monoclinic Cd5ZnS5Se [P2, monoclinic] by DFT (PBEsol) -> electron band mass 0.11 mₑ